DFT results

outward diffusive transport of hydrogen at the stepped (211)-oriented Rh surface, 1.4 × 10¹⁴ H atoms/cm², from the preferred site 2.15–4.3 Å deep to the preferred subsurface site in the top 2.15 Å, tunneling not included; BEEF-vdW + harmonic transition-state theory on rescaled rev-vdW-DF2 geometries and vibrations (remark: the same calculation in rev-vdW-DF2 missed its lab check); base-10 logarithm of the rate constant in s⁻¹ at 200 °C: 7.7; base-10 logarithm of the rate constant in s⁻¹ at 300 °C: 8.5; base-10 logarithm of the rate constant in s⁻¹ at 400 °C: 9.2
F out-diffusion at the Si/Ti-terminated Ti₅Si₃(0001) surface, 2.1 F atoms/nm², from the lowest-energy site at a depth of 2.15–4.3 Å to the lowest-energy site within 2.15 Å below the surface; r²SCAN+rVV10 + harmonic transition-state theory on rescaled rev-vdW-DF2 geometries and vibrations (remark: not checked against measurements; the slab may have a lower magnetic state); base-10 logarithm of the rate constant in s⁻¹ at 200 °C: -9.3; base-10 logarithm of the rate constant in s⁻¹ at 300 °C: -5.5; base-10 logarithm of the rate constant in s⁻¹ at 400 °C: -2.8
outward diffusion of N at the Ti(0001) surface, 1.9 N atoms/nm², from its most stable site 2.15 to 4.3 Å deep to that up to 2.15 Å deep; r²SCAN+rVV10 + harmonic transition-state theory on rescaled rev-vdW-DF2 geometries and vibrations (remark: the same calculation in rev-vdW-DF2 missed its lab check; magnetic, but relaxed without spin); base-10 logarithm of the rate constant in s⁻¹ at 200 °C: -11.9; base-10 logarithm of the rate constant in s⁻¹ at 300 °C: -7.5; base-10 logarithm of the rate constant in s⁻¹ at 400 °C: -4.4
P diffusion toward the bulk at the Ru(101̄0) surface, 1.4 P atoms/nm² coverage, out of the favoured surface site into the favoured site 2.15 to 4.3 Å below the surface; RPBE + harmonic transition-state theory on rescaled rev-vdW-DF2 geometries and vibrations (remark: not checked against measurements; the saddle leads to a state with a displaced host atom); base-10 logarithm of the rate constant in s⁻¹ at 200 °C: -43.5; base-10 logarithm of the rate constant in s⁻¹ at 300 °C: -33.7; base-10 logarithm of the rate constant in s⁻¹ at 400 °C: -26.8
inward diffusive transport of boron at the aluminum termination of θ-CuAl₂(001), boron at 1.4 atoms per nm², moving from its lowest energy minimum at depths up to 2.15 Å to its lowest at depths of 2.15 to 5 Å; rev-vdW-DF2 + harmonic transition-state theory (remark: not checked against measurements); base-10 logarithm of the rate constant in s⁻¹ at 200 °C: 9.4; base-10 logarithm of the rate constant in s⁻¹ at 300 °C: 10.0; base-10 logarithm of the rate constant in s⁻¹ at 400 °C: 10.5
inward diffusion of B at the TiN(100) surface, 1.4 B atoms/nm², from its most stable site on the surface to that up to 2.15 Å deep; rev-vdW-DF2 + harmonic transition-state theory (remark: not checked against measurements; magnetic, but relaxed without spin; the highest saddle may be that of a move along the surface; the saddle leads to a state with a displaced host atom); base-10 logarithm of the rate constant in s⁻¹ at 200 °C: -15.8; base-10 logarithm of the rate constant in s⁻¹ at 300 °C: -10.9; base-10 logarithm of the rate constant in s⁻¹ at 400 °C: -7.4